Relaxed structures from a DFT study of K on Al's site in InAl3As4 (P-43m)

They can include metastable forms and reference structures, such as a clean host or a free molecule. Learned potentials proposed many of the starting structures, and made any amorphous part.

A periodic cell (Al17As24In6K, charge -2), relaxed in r2SCAN with forces of up to 0.19 eV/Å left:
48
Lattice="-5.7807 -5.7807 5.7807 -5.7807 5.7807 5.7807 -5.7807 0 -11.5614" pbc="T T T"
As -7.428 1.368 -7.308
As -10.065 -1.602 -7.215
Al -8.651 -3.026 -5.764
In -5.884 -0.052 -5.843
Al -8.733 2.75 -5.843
In -11.555 5.732 -5.763
As -9.996 -4.399 -4.327
As -7.31 -1.551 -4.251
As -10.114 1.439 -4.283
Al -2.915 -0.038 -2.911
Al -8.572 0.093 -2.892
Al -11.573 2.848 -2.908
Al -5.802 -2.855 -2.825
K -11.188 -2.424 -2.427
As -13.073 1.444 -1.575
As -7.163 1.633 -1.566
As -7.311 -4.324 -1.535
As -4.301 -1.488 -1.462
As -10.068 4.244 -1.537
As -9.307 -0.823 -0.798
In -5.865 -0.002 0.01
In -11.581 0.059 0.042
Al -8.684 2.868 -0.037
Al -8.556 -2.921 0.088
As -10.062 -4.344 1.433
As -13.06 -1.6 1.4
As -4.312 1.46 1.492
As -7.298 4.253 1.479
As -7.189 -1.563 1.638
As -10.095 1.588 1.566
Al -11.476 -2.848 2.785
Al -14.438 -0.087 2.787
Al -2.974 -0.096 2.917
Al -8.657 0.024 2.852
Al -5.785 2.872 2.865
Al -5.758 -2.965 2.998
As -10.047 -1.485 4.2
As -7.327 -4.352 4.291
As -7.286 1.515 4.26
As -4.305 4.237 4.251
Al -8.741 -2.909 5.729
In -11.573 -0.033 5.741
In -5.879 -0.087 5.779
Al -8.695 2.864 5.782
As -7.449 -1.535 7.185
As -10.113 1.492 7.274
As -7.318 4.23 7.287
Al -8.724 -0.057 8.576

A periodic cell (Al17As24In6K), relaxed in r2SCAN:
48
Lattice="-5.7807 -5.7807 5.7807 -5.7807 5.7807 5.7807 -5.7807 0 -11.5614" pbc="T T T"
As -7.795 1.048 -6.929
In -11.534 -5.711 -5.763
Al -8.681 -2.972 -5.783
In -5.754 -0.109 -5.779
Al -8.84 2.9 -5.757
As -10.037 -4.247 -4.266
As -7.274 -1.568 -4.271
As -10.156 1.475 -4.255
Al -8.537 0.123 -3.004
Al -5.758 -2.886 -2.852
Al -2.894 -0.005 -2.938
Al -11.613 2.908 -2.891
K -11.557 -2.879 -1.967
As -13.093 1.491 -1.568
As -7.185 1.593 -1.558
As -10.032 4.274 -1.586
As -7.265 -4.307 -1.541
As -4.264 -1.49 -1.521
As -9.534 -1.028 -1.147
Al -8.646 2.918 -0.06
Al -8.502 -2.886 0.039
In -5.77 0.017 -0.034
In -11.568 0.122 0.008
As -10.04 -4.265 1.414
As -13.04 -1.532 1.402
As -1.513 -1.492 1.471
As -4.297 1.515 1.477
As -10.015 1.574 1.511
As -7.278 4.275 1.472
As -7.2 -1.479 1.551
Al -11.492 -2.836 2.806
Al -3.052 -0.131 2.813
Al -14.433 0.014 2.767
Al -5.793 -2.963 2.914
Al -8.642 0.027 2.872
Al -5.796 2.882 2.883
As -10.03 -1.486 4.214
As -7.335 -4.301 4.26
As -4.347 -1.611 4.31
As -7.27 1.5 4.279
In -11.537 -0.021 5.749
Al -8.68 -2.859 5.756
In -5.871 -0.105 5.813
Al -8.665 2.892 5.757
As -10.073 1.52 7.248
As -7.345 -1.582 7.295
Al -8.692 -0.033 8.564
As -10.102 -1.477 10.023

A periodic cell (Al17As24In6K, atomic moments summing to 1 μB), relaxed in r2SCAN:
48
Lattice="-5.7807 -5.7807 5.7807 -5.7807 5.7807 5.7807 -5.7807 0 -11.5614" pbc="T T T"
As -7.818 1.015 -6.917
In -11.526 -5.721 -5.767
Al -8.696 -2.976 -5.778
In -5.743 -0.123 -5.775
Al -8.853 2.894 -5.74
As -10.04 -4.265 -4.259
As -7.282 -1.569 -4.269
As -10.164 1.47 -4.247
Al -8.524 0.138 -2.999
Al -5.762 -2.882 -2.857
Al -2.886 -0.007 -2.934
Al -11.617 2.897 -2.886
K -11.571 -2.864 -2.019
As -13.103 1.493 -1.557
As -7.183 1.604 -1.557
As -10.029 4.271 -1.591
As -7.264 -4.317 -1.549
As -4.263 -1.486 -1.522
As -9.503 -1.025 -1.117
Al -8.646 2.925 -0.056
In -5.768 0.022 -0.035
In -11.576 0.125 0.015
Al -8.489 -2.915 0.055
As -10.041 -4.273 1.421
As -13.032 -1.55 1.396
As -4.295 1.525 1.472
As -10.022 1.579 1.508
As -7.271 4.279 1.473
As -7.203 -1.473 1.552
Al -11.485 -2.836 2.811
Al -3.061 -0.143 2.788
Al -14.429 -0.001 2.755
Al -5.798 -2.952 2.913
Al -8.643 0.039 2.872
Al -5.792 2.885 2.883
As -10.027 -1.478 4.21
As -7.325 -4.299 4.265
As -4.341 -1.591 4.306
As -7.269 1.507 4.276
In -11.533 -0.019 5.748
Al -8.679 -2.855 5.751
In -5.877 -0.096 5.81
Al -8.665 2.893 5.758
As -10.079 1.526 7.249
As -7.287 4.286 7.246
As -7.361 -1.562 7.289
Al -8.697 -0.022 8.568
As -10.09 -1.484 10.021

A periodic cell (Al17As24In6K, charge +2, atomic moments summing to 1 μB), relaxed in r2SCAN with forces of up to 0.13 eV/Å left:
48
Lattice="-5.7807 -5.7807 5.7807 -5.7807 5.7807 5.7807 -5.7807 0 -11.5614" pbc="T T T"
As -7.648 1.127 -6.962
Al -8.573 -2.867 -5.815
In -5.688 -0.057 -5.744
Al -8.787 2.891 -5.718
As -9.78 -4.538 -4.498
As -7.263 -1.514 -4.247
As -10.106 1.477 -4.204
Al -5.765 -2.89 -2.85
Al -2.887 -0.035 -2.899
Al -8.542 0.099 -2.909
Al -11.584 2.902 -2.881
K -11.707 -2.704 -2.804
As -7.259 -4.295 -1.502
As -4.263 -1.511 -1.5
As -13.042 1.471 -1.533
As -7.213 1.568 -1.488
As -10.042 4.238 -1.522
As -9.641 -1.2 -1.177
In -5.772 -0.018 -0.009
Al -8.659 2.891 0.002
Al -8.545 -2.949 0.091
In -11.555 0.045 0.051
As -10.028 -4.282 1.511
As -13.041 -1.561 1.45
As -4.276 1.499 1.504
As -10.045 1.551 1.531
As -7.283 4.276 1.489
As -7.253 -1.467 1.555
Al -11.531 -2.892 2.849
Al -2.991 -0.106 2.836
Al -5.831 -2.903 2.913
Al -14.353 -0.094 2.938
Al -8.662 0.031 2.888
Al -5.797 2.89 2.85
As -10.088 -1.476 4.195
As -4.277 4.255 4.245
As -7.308 -4.301 4.267
As -4.302 -1.591 4.299
As -7.279 1.536 4.255
Al -8.79 -2.946 5.668
In -5.719 0.046 5.712
In -5.844 5.738 5.746
In -11.544 -0.028 5.78
Al -8.67 2.883 5.774
As -7.706 -1.146 6.89
As -10.128 1.572 7.263
As -7.295 4.253 7.281
Al -8.796 0.1 8.678

A periodic cell (Al17As24In6K, charge +4), relaxed in r2SCAN with forces of up to 0.10 eV/Å left:
48
Lattice="-5.7807 -5.7807 5.7807 -5.7807 5.7807 5.7807 -5.7807 0 -11.5614" pbc="T T T"
As -7.296 -1.445 -9.977
Al -8.8 -0.209 -8.516
As -10.04 4.288 -7.099
As -7.643 0.726 -6.455
In -5.187 0.142 -5.926
In -11.542 0.036 -5.78
Al -8.728 -2.839 -5.748
In -11.525 -5.609 -5.532
Al -8.819 2.79 -5.48
As -7.36 -1.129 -4.653
As -10.266 1.481 -4.06
As -9.908 -3.934 -3.887
Al -5.768 2.848 -2.962
Al -8.647 0.033 -2.924
Al -2.77 -0.027 -2.876
Al -11.682 2.952 -2.764
K -12.75 -2.975 -2.695
As -9.857 -1.843 -1.839
As -4.21 -1.483 -1.56
As -9.864 4.221 -1.637
As -7.189 1.45 -1.536
As -13.121 1.506 -1.415
In -11.506 -0.194 -0.242
Al -8.474 -2.907 -0.08
Al -8.524 2.876 -0.065
In -5.652 0.026 0.016
As -10.003 1.436 1.279
As -12.999 -1.529 1.431
As -7.262 -1.415 1.438
As -7.196 4.282 1.484
As -9.828 -4.175 1.555
As -4.18 1.529 1.665
Al -8.68 0.028 2.828
Al -11.361 2.884 2.753
Al -5.976 -2.899 2.872
Al -14.253 0.052 2.87
Al -5.752 2.95 2.957
As -10.086 -1.496 4.156
As -12.856 1.557 4.187
As -4.475 -1.655 4.307
As -7.347 1.554 4.26
As -7.278 -4.291 4.371
Al -8.808 -2.913 5.692
In -11.461 0.011 5.745
Al -8.651 2.95 5.807
As -7.871 -0.966 6.856
As -10.127 1.633 7.292
Al -8.863 0.173 8.796

A periodic cell (Al17As24In6K, charge -1, atomic moments summing to 0.5 μB), relaxed in r2SCAN with forces of up to 0.13 eV/Å left:
48
Lattice="-5.7807 -5.7807 5.7807 -5.7807 5.7807 5.7807 -5.7807 0 -11.5614" pbc="T T T"
As -7.675 1.031 -6.829
In -11.437 0.057 -5.833
Al -8.636 -2.968 -5.703
In -5.666 -0.091 -5.713
Al -8.743 2.855 -5.684
As -13.025 4.293 -4.276
As -10.007 -4.272 -4.211
As -7.231 -1.549 -4.216
As -10.093 1.5 -4.151
K -12.354 -2.809 -2.895
Al -2.861 -0.011 -2.892
Al -8.611 -0.02 -2.822
Al -11.599 2.896 -2.831
As -7.254 -4.303 -1.485
As -15.783 -1.517 -1.529
As -9.958 -1.531 -1.525
As -4.238 -1.515 -1.505
As -13.041 1.483 -1.465
As -7.213 1.518 -1.502
As -9.998 4.262 -1.533
Al -8.626 -2.844 -0.019
In -17.209 0.026 0.045
In -11.425 -0.045 -0.047
In -5.727 -0.002 0.006
Al -8.625 2.892 -0.015
As -13.027 -1.514 1.443
As -9.995 -4.27 1.498
As -7.274 -1.464 1.514
As -10.028 1.533 1.499
As -4.216 1.509 1.521
As -7.244 4.299 1.474
Al -11.572 -2.906 2.81
Al -14.398 0 2.831
Al -5.875 -2.882 2.914
Al -2.953 -0.128 2.92
Al -8.641 0.046 2.88
Al -11.54 2.854 2.929
Al -5.747 2.931 2.85
As -10.098 -1.497 4.159
As -7.223 1.562 4.234
As -7.274 -4.323 4.31
As -4.306 -1.634 4.306
Al -8.75 -2.887 5.661
In -11.5 0.007 5.761
Al -8.619 2.906 5.784
As -7.766 -0.979 6.763
As -10.119 1.616 7.285
Al -8.751 0.137 8.672

A periodic cell (Al17As24In6K, charge +1, atomic moments summing to 1.6 μB), relaxed in r2SCAN:
48
Lattice="-5.7807 -5.7807 5.7807 -5.7807 5.7807 5.7807 -5.7807 0 -11.5614" pbc="T T T"
As -10.045 4.266 -7.281
As -10.076 -1.641 -7.246
As -7.688 1.031 -6.874
In -11.483 0.017 -5.854
In -5.623 -0.089 -5.763
In -11.46 -5.718 -5.69
Al -8.654 -2.983 -5.71
Al -8.804 2.859 -5.679
As -7.223 -1.543 -4.285
As -13.027 4.271 -4.286
As -10.032 -4.216 -4.154
As -10.122 1.455 -4.177
Al -2.852 -0.036 -2.893
Al -8.513 0.054 -2.936
Al -11.598 2.889 -2.846
K -12.113 -2.533 -2.526
As -9.985 4.241 -1.565
As -4.238 -1.519 -1.513
As -13.065 1.473 -1.497
As -7.187 1.534 -1.507
As -9.654 -1.276 -1.258
In -11.532 0.021 0.024
In -5.726 -0.016 -0.008
Al -8.621 2.888 -0.03
Al -8.509 -2.964 0.053
As -13.046 -1.551 1.445
As -9.992 -4.29 1.497
As -7.235 -1.472 1.532
As -10.013 1.531 1.495
As -4.244 1.495 1.528
As -7.251 4.271 1.481
Al -11.535 -2.895 2.818
Al -14.411 0.002 2.821
Al -5.842 -2.911 2.921
Al -2.983 -0.159 2.861
Al -8.645 0.019 2.874
Al -11.522 2.874 2.912
Al -5.765 2.906 2.872
As -10.075 -1.498 4.179
As -7.266 -4.337 4.299
As -13.009 1.456 4.251
As -7.263 1.531 4.251
Al -8.768 -2.961 5.654
In -11.52 -0.026 5.759
Al -8.637 2.898 5.78
As -7.736 -1.113 6.848
As -10.121 1.583 7.257
Al -8.802 0.115 8.682

A periodic cell (Al17As24In6K, charge +3, atomic moments summing to 0.5 μB), relaxed in r2SCAN with forces of up to 0.11 eV/Å left:
48
Lattice="-5.7807 -5.7807 5.7807 -5.7807 5.7807 5.7807 -5.7807 0 -11.5614" pbc="T T T"
As -7.314 -1.451 -9.988
Al -8.813 -0.219 -8.508
As -10.034 4.287 -7.13
As -7.645 0.708 -6.441
In -5.192 0.132 -5.911
Al -8.735 -2.852 -5.754
In -11.535 -5.633 -5.565
Al -8.828 2.792 -5.489
As -7.378 -1.139 -4.639
As -10.268 1.48 -4.072
As -9.92 -3.979 -3.922
Al -2.777 -0.025 -2.874
Al -8.653 0.053 -2.918
Al -11.689 2.948 -2.778
K -12.721 -3.02 -2.665
As -9.855 -1.809 -1.8
As -4.22 -1.482 -1.556
As -9.877 4.215 -1.633
As -7.182 1.462 -1.537
As -13.124 1.505 -1.418
In -11.504 -0.18 -0.232
Al -8.47 -2.907 -0.07
Al -8.529 2.876 -0.061
In -5.65 0.034 0.027
As -10.004 1.442 1.297
As -13.012 -1.529 1.422
As -7.271 -1.406 1.446
As -7.207 4.315 1.448
As -9.834 -4.171 1.559
As -4.185 1.529 1.667
Al -11.545 -2.901 2.823
Al -8.671 0.037 2.849
Al -11.37 2.888 2.764
Al -5.956 -2.889 2.867
Al -14.264 0.044 2.869
Al -5.777 2.972 2.931
As -10.073 -1.508 4.17
As -12.866 1.551 4.184
As -7.311 1.571 4.234
As -4.485 -1.649 4.332
As -7.279 -4.285 4.358
Al -8.786 -2.902 5.715
In -11.434 0.021 5.75
In -5.78 0.082 5.737
Al -8.655 2.924 5.787
As -7.79 -1.023 6.907
As -10.131 1.634 7.303
Al -8.845 0.16 8.765

A periodic cell (Al17As24In6K, charge +2, atomic moments summing to 1 μB), relaxed in r2SCAN with forces of up to 0.10 eV/Å left:
48
Lattice="-5.7807 -5.7807 5.7807 -5.7807 5.7807 5.7807 -5.7807 0 -11.5614" pbc="T T T"
As -10.058 4.225 -7.277
As -7.57 1.15 -7.065
Al -8.707 -3.045 -5.777
In -5.719 -0.157 -5.802
In -11.481 -0.029 -5.836
Al -8.765 2.809 -5.729
As -7.332 -1.57 -4.291
As -10.085 -4.256 -4.211
As -10.067 1.377 -4.16
As -4.287 1.355 -4.246
Al -2.874 -0.111 -2.88
Al -11.579 2.85 -2.9
Al -5.805 -2.846 -2.847
Al -8.423 0.063 -2.818
K -11.597 -2.217 -2.396
As -10.016 4.221 -1.59
As -4.267 -1.543 -1.468
As -13.016 1.424 -1.52
As -7.143 1.648 -1.527
As -9.263 -1.173 -0.741
In -5.685 0.086 -0.07
Al -8.604 -3.34 -0.016
In -17.271 0.032 0.032
Al -8.632 2.925 -0.036
In -11.506 0.112 0.17
As -7.506 -1.305 1.225
As -13.042 -1.572 1.396
As -4.231 1.497 1.519
As -7.249 4.249 1.488
As -10.037 1.67 1.563
Al -14.466 -0.05 2.743
Al -5.857 -2.994 2.838
Al -11.506 -2.853 2.773
Al -2.952 -0.156 2.811
Al -8.71 0.104 2.889
Al -5.757 2.881 2.869
As -10.029 -1.512 4.149
As -7.311 -4.34 4.241
As -4.336 -1.633 4.217
As -12.988 1.338 4.169
As -7.238 1.499 4.261
Al -8.755 -2.964 5.654
In -11.513 -0.105 5.737
Al -8.637 2.861 5.774
As -7.666 -1.218 6.927
As -10.113 1.514 7.221
As -7.251 4.241 7.239
Al -8.792 0.045 8.705

A periodic cell (Al17As24In6K, atomic moments summing to 1 μB), relaxed in r2SCAN:
48
Lattice="-5.7807 -5.7807 5.7807 -5.7807 5.7807 5.7807 -5.7807 0 -11.5614" pbc="T T T"
Al -8.671 -0.055 -8.622
As -7.332 1.475 -7.346
As -10.026 -1.601 -7.246
In -5.831 0.002 -5.881
Al -8.693 2.759 -5.84
Al -8.634 -3.021 -5.746
As -9.991 -4.321 -4.25
As -7.251 -1.535 -4.302
As -10.079 1.437 -4.258
As -13.061 4.252 -4.266
Al -5.777 -2.871 -2.865
K -11.528 -2.077 -2.905
Al -2.883 -0.039 -2.903
Al -8.498 0.074 -2.929
Al -11.555 2.863 -2.903
As -7.27 -4.322 -1.546
As -4.266 -1.513 -1.495
As -13.03 1.437 -1.548
As -7.187 1.567 -1.505
As -10.051 4.248 -1.536
As -9.503 -1.113 -1.037
In -5.773 -0.025 0.008
Al -8.67 2.893 -0.033
Al -8.524 -3.009 0.103
In -17.285 -0.003 0.068
In -11.583 0.024 0.092
As -13.082 -1.599 1.443
As -10.05 -4.35 1.466
As -4.285 1.454 1.528
As -10.047 1.552 1.531
As -7.281 4.266 1.472
As -7.237 -1.506 1.577
Al -11.522 -2.898 2.795
Al -14.438 -0.058 2.822
Al -5.778 2.902 2.847
Al -8.665 0.017 2.879
Al -5.802 -2.902 2.966
As -10.087 -1.505 4.185
As -7.29 1.546 4.238
As -7.283 -4.347 4.291
As -4.3 4.237 4.279
Al -8.808 -3.013 5.661
In -11.557 -0.024 5.748
In -5.75 0.016 5.667
Al -8.664 2.895 5.796
As -7.813 -1.135 6.813
As -10.137 1.559 7.268
Al -8.826 0.063 8.69

A periodic cell (Al17As24In6K, atomic moments summing to 1 μB), relaxed in r2SCAN:
48
Lattice="-5.7807 -5.7807 5.7807 -5.7807 5.7807 5.7807 -5.7807 0 -11.5614" pbc="T T T"
As -7.316 -1.416 -10.002
As -7.787 1.137 -6.806
Al -8.555 -2.775 -5.845
In -5.727 0.001 -5.662
Al -8.813 2.996 -5.656
As -9.544 -4.67 -4.718
As -7.287 -1.469 -4.193
As -10.125 1.536 -4.192
K -11.653 -3.648 -2.983
Al -5.777 -2.883 -2.86
Al -2.901 0.041 -2.856
Al -11.579 2.963 -2.865
Al -8.682 0.058 -2.801
As -7.28 -4.23 -1.458
As -10.008 -1.506 -1.541
As -4.3 -1.456 -1.489
As -13.037 1.541 -1.535
As -7.279 1.584 -1.481
As -10.053 4.355 -1.506
In -11.483 -0.004 -0.082
Al -8.66 -2.764 0.005
In -5.812 0.039 0.014
Al -8.678 2.954 0.024
As -10.008 -4.213 1.521
As -12.972 -1.522 1.47
As -4.31 1.548 1.512
As -10.079 1.553 1.492
As -7.294 4.332 1.533
As -7.306 -1.425 1.559
Al -11.534 -2.882 2.9
Al -5.868 -2.855 2.931
Al -14.28 -0.055 2.928
Al -3.092 -0.053 2.922
Al -8.701 0.082 2.915
Al -5.828 2.895 2.896
As -7.354 -4.207 4.334
As -10.096 -1.44 4.263
As -7.318 1.567 4.322
As -4.408 -1.521 4.37
In -5.836 5.752 5.69
Al -8.735 -2.752 5.82
In -11.555 0.047 5.819
Al -8.702 2.964 5.814
In -5.894 0.031 5.884
As -7.424 -1.418 7.325
As -10.119 1.615 7.323
Al -8.723 0.095 8.64
As -10.074 -1.499 10.006

A periodic cell (Al17As24In6K), relaxed in r2SCAN:
48
Lattice="-5.7807 -5.7807 5.7807 -5.7807 5.7807 5.7807 -5.7807 0 -11.5614" pbc="T T T"
Al -8.654 -0.048 -8.622
As -7.31 1.49 -7.355
As -10.026 -1.589 -7.259
In -5.832 -0.004 -5.882
Al -8.685 2.749 -5.832
Al -8.647 -3.028 -5.75
As -7.257 -1.539 -4.304
As -10.075 1.416 -4.256
As -13.055 4.246 -4.262
As -10.023 -4.288 -4.227
Al -5.789 -2.876 -2.863
K -11.549 -1.965 -2.889
Al -8.507 0.046 -2.906
Al -2.882 -0.048 -2.904
Al -11.557 2.844 -2.902
As -7.276 -4.326 -1.536
As -4.268 -1.52 -1.496
As -13.037 1.418 -1.545
As -7.187 1.561 -1.508
As -10.055 4.241 -1.542
As -9.533 -1.163 -1.052
In -5.772 -0.022 0.008
Al -8.666 2.895 -0.045
Al -8.541 -3.012 0.102
In -17.279 0 0.073
In -11.564 0.009 0.086
As -10.053 -4.354 1.478
As -13.088 -1.585 1.452
As -4.273 1.457 1.517
As -10.043 1.563 1.525
As -7.275 4.261 1.471
As -7.244 -1.484 1.581
Al -11.52 -2.89 2.799
Al -14.459 -0.046 2.821
Al -5.761 2.903 2.845
Al -8.661 0.039 2.879
Al -5.811 -2.896 2.955
As -10.081 -1.488 4.166
As -7.285 1.558 4.242
As -7.281 -4.351 4.28
As -4.291 4.239 4.284
Al -8.789 -3.006 5.657
In -11.548 -0.026 5.744
In -5.766 -0.002 5.677
Al -8.661 2.895 5.805
As -7.781 -1.178 6.83
As -10.139 1.559 7.265
Al -8.819 0.043 8.663

A periodic cell (Al17As24In6K, charge -1, atomic moments summing to 0.5 μB), relaxed in r2SCAN with forces of up to 0.16 eV/Å left:
48
Lattice="-5.7807 -5.7807 5.7807 -5.7807 5.7807 5.7807 -5.7807 0 -11.5614" pbc="T T T"
As -7.296 -1.474 -10.01
Al -8.728 -0.067 -8.561
As -10.052 4.272 -7.272
As -10.107 -1.597 -7.208
As -7.496 1.273 -7.032
In -11.491 0.1 -5.823
In -11.476 -5.753 -5.688
Al -8.659 -2.962 -5.678
In -5.767 -0.045 -5.716
Al -8.733 2.824 -5.711
As -10.003 -4.291 -4.194
As -7.278 -1.517 -4.2
As -10.107 1.512 -4.148
K -12.173 -2.539 -3.052
Al -2.908 0.013 -2.853
Al -5.824 2.894 -2.947
Al -5.808 -2.886 -2.828
Al -8.636 0.008 -2.785
Al -11.613 2.909 -2.822
As -7.299 -4.275 -1.463
As -4.291 -1.485 -1.468
As -13.063 1.493 -1.455
As -7.252 1.555 -1.469
As -10.051 4.28 -1.489
As -9.929 -1.48 -1.427
In -11.478 -0.035 0.004
In -5.787 0.021 0.04
Al -8.675 2.917 0.017
Al -8.647 -2.845 0.05
As -10.044 -4.269 1.527
As -13.077 -1.516 1.472
As -10.084 1.565 1.531
As -7.293 4.318 1.517
As -7.309 -1.441 1.571
As -4.269 1.509 1.566
Al -14.43 -0.011 2.877
Al -8.696 0.078 2.903
Al -5.786 2.95 2.877
Al -5.904 -2.841 2.974
As -10.147 -1.461 4.189
As -7.289 1.597 4.265
As -7.311 -4.302 4.353
Al -8.837 -2.905 5.682
In -11.571 0.032 5.792
Al -8.675 2.945 5.825
As -7.916 -0.9 6.722
As -10.182 1.645 7.314
Al -8.833 0.171 8.727

A periodic cell (Al17As24In6K, charge -1, atomic moments summing to 0.5 μB), relaxed in r2SCAN:
48
Lattice="-5.7807 -5.7807 5.7807 -5.7807 5.7807 5.7807 -5.7807 0 -11.5614" pbc="T T T"
Al -8.677 -0.081 -8.564
As -10.028 4.228 -7.288
As -10.055 -1.616 -7.202
As -7.367 1.357 -7.183
In -5.763 -0.044 -5.777
Al -8.677 2.765 -5.761
Al -8.604 -3.014 -5.704
As -9.928 -4.372 -4.236
As -7.24 -1.537 -4.243
As -10.06 1.453 -4.19
As -13.045 4.264 -4.238
K -11.939 -2.439 -3.218
Al -5.778 2.846 -2.968
Al -2.869 -0.026 -2.866
Al -11.555 2.865 -2.858
Al -8.592 -0.034 -2.8
As -7.262 -4.304 -1.491
As -4.261 -1.517 -1.483
As -13.011 1.444 -1.494
As -7.216 1.523 -1.486
As -10.019 4.243 -1.503
As -9.853 -1.502 -1.394
In -11.454 -0.081 -0.003
In -5.764 -0.019 0.025
Al -8.646 2.879 0
Al -8.592 -2.895 0.06
In -17.23 -0.025 0.079
As -10.006 -4.323 1.508
As -13.04 -1.577 1.455
As -10.058 1.529 1.511
As -4.247 1.463 1.548
As -7.261 4.284 1.494
As -7.265 -1.48 1.576
Al -14.379 -0.074 2.866
Al -8.672 0.041 2.882
Al -11.553 2.873 2.924
Al -5.755 2.918 2.85
Al -5.849 -2.864 2.977
As -10.113 -1.5 4.175
As -7.276 1.578 4.236
As -7.266 -4.337 4.34
Al -8.813 -2.963 5.665
In -5.713 0.085 5.696
In -11.542 0.001 5.769
Al -8.65 2.916 5.814
As -7.929 -0.936 6.697
As -10.155 1.614 7.299
Al -8.821 0.136 8.721

A periodic cell (Al17As24In6K, charge -2), relaxed in r2SCAN:
48
Lattice="-5.7807 -5.7807 5.7807 -5.7807 5.7807 5.7807 -5.7807 0 -11.5614" pbc="T T T"
As -7.262 -1.486 -10.066
As -7.933 0.818 -6.637
In -11.518 -0.029 -5.773
Al -8.642 -2.96 -5.747
In -5.705 -0.091 -5.749
Al -8.77 2.854 -5.707
As -9.971 -4.304 -4.272
As -7.204 -1.588 -4.221
As -10.129 1.519 -4.168
Al -8.557 0.045 -2.903
Al -2.87 -0.022 -2.921
Al -11.606 2.896 -2.838
K -11.981 -3.131 -2.362
As -9.99 4.27 -1.554
As -4.236 -1.524 -1.513
As -9.796 -1.391 -1.48
As -13.061 1.478 -1.507
As -7.172 1.566 -1.549
In -11.433 -0.006 -0.077
Al -8.564 -2.825 -0.029
In -17.238 0.019 0.016
In -5.741 -0.001 -0.022
Al -8.624 2.886 -0.037
As -9.975 -4.272 1.441
As -12.986 -1.538 1.407
As -7.211 -1.504 1.532
As -10.01 1.526 1.501
As -4.231 1.501 1.478
As -7.241 4.273 1.472
Al -11.492 -2.88 2.796
Al -14.379 -0.022 2.774
Al -5.827 -2.962 2.916
Al -2.982 -0.118 2.9
Al -8.606 0.028 2.864
Al -11.525 2.831 2.935
Al -5.741 2.885 2.858
As -10.024 -1.501 4.175
As -7.306 -4.338 4.291
As -4.339 -1.65 4.282
As -13.031 1.444 4.278
As -7.217 1.522 4.256
Al -8.668 -2.839 5.729
In -11.49 -0.03 5.748
Al -8.62 2.887 5.774
As -7.404 -1.402 7.143
As -10.075 1.543 7.264
Al -8.673 0.018 8.587
As -10.026 -1.521 10.014

A periodic cell (Al17As24In6K, charge +2, atomic moments summing to 1 μB), relaxed in r2SCAN:
48
Lattice="-5.7807 -5.7807 5.7807 -5.7807 5.7807 5.7807 -5.7807 0 -11.5614" pbc="T T T"
As -7.674 1.099 -6.941
Al -8.59 -2.867 -5.812
In -5.655 -0.055 -5.772
Al -8.793 2.889 -5.712
As -9.831 -4.438 -4.434
As -7.235 -1.504 -4.278
As -10.119 1.48 -4.21
Al -8.517 0.106 -2.951
Al -2.874 -0.034 -2.917
Al -11.587 2.911 -2.877
K -11.792 -2.673 -2.646
As -10.013 4.256 -1.556
As -7.234 -4.291 -1.525
As -4.251 -1.501 -1.519
As -13.05 1.482 -1.532
As -7.185 1.573 -1.519
As -9.601 -1.179 -1.192
In -5.746 0 -0.027
In -0.031 0.005 -0.013
In -11.546 0.06 0.026
Al -8.633 2.902 -0.037
Al -8.517 -2.951 0.061
As -13.029 -1.541 1.422
As -10.008 -4.272 1.484
As -7.234 -1.452 1.528
As -4.265 1.514 1.503
As -10.022 1.563 1.497
As -7.264 4.284 1.468
Al -11.514 -2.869 2.82
Al -3 -0.118 2.832
Al -5.833 -2.909 2.894
Al -14.35 -0.051 2.885
Al -8.652 0.038 2.86
Al -11.53 2.901 2.906
Al -5.787 2.906 2.854
As -10.067 -1.47 4.175
As -7.278 1.537 4.246
As -7.308 -4.298 4.251
As -4.319 -1.594 4.281
Al -8.777 -2.937 5.655
In -5.726 0.036 5.705
In -11.527 -0.022 5.753
Al -8.657 2.902 5.763
As -7.68 -1.169 6.906
As -10.115 1.576 7.24
As -7.282 4.267 7.276
Al -8.787 0.11 8.665
As -10.046 -1.508 10.031

A periodic cell (Al17As24In6K, charge -1, atomic moments summing to 0.5 μB), relaxed in r2SCAN:
48
Lattice="-5.7807 -5.7807 5.7807 -5.7807 5.7807 5.7807 -5.7807 0 -11.5614" pbc="T T T"
Al -8.678 -0.058 -8.62
As -7.33 1.458 -7.339
As -10.034 -1.587 -7.233
In -5.833 -0.014 -5.87
Al -8.697 2.755 -5.844
Al -8.638 -3.022 -5.744
As -7.26 -1.532 -4.288
As -10.078 1.429 -4.266
As -13.061 4.249 -4.265
As -9.999 -4.327 -4.249
Al -5.78 -2.866 -2.856
K -11.528 -2.084 -2.879
Al -2.883 -0.036 -2.903
Al -8.528 0.056 -2.892
Al -11.556 2.848 -2.905
As -7.267 -4.322 -1.535
As -4.268 -1.506 -1.484
As -13.04 1.433 -1.545
As -7.181 1.576 -1.522
As -10.05 4.243 -1.541
As -9.53 -1.142 -1.054
In -5.795 -0.019 0.013
Al -8.665 2.889 -0.038
Al -8.542 -2.982 0.091
In -17.283 -0.011 0.057
In -11.552 0.019 0.074
As -13.081 -1.588 1.425
As -10.049 -4.349 1.464
As -4.282 1.459 1.514
As -10.052 1.567 1.536
As -7.276 4.277 1.46
As -7.238 -1.507 1.594
Al -11.525 -2.883 2.781
Al -14.433 -0.059 2.818
Al -5.771 2.911 2.837
Al -8.663 0.029 2.88
Al -5.803 -2.889 2.975
As -10.087 -1.508 4.159
As -7.279 1.564 4.227
As -7.289 -4.344 4.292
As -4.291 4.247 4.264
Al -8.787 -2.974 5.671
In -11.528 -0.021 5.742
In -5.796 0.004 5.688
Al -8.664 2.887 5.799
As -7.763 -1.188 6.855
As -10.144 1.571 7.281
Al -8.797 0.043 8.641
